DFT results

Hf2Ti2C3H (space group C2/m, #12)
functional: r2SCAN
magnetic moment: 0.00 μB per atom

IrB (space group Cmcm, #63)
functional: r2SCAN
magnetic moment: 0.00 μB per atom

AcRb2F5 (space group Cmcm, #63)
functional: r2SCAN
magnetic moment: 0.00 μB per atom

TiLa2N3 (space group Immm, #71)
functional: r2SCAN
magnetic moment: 0.00 μB per atom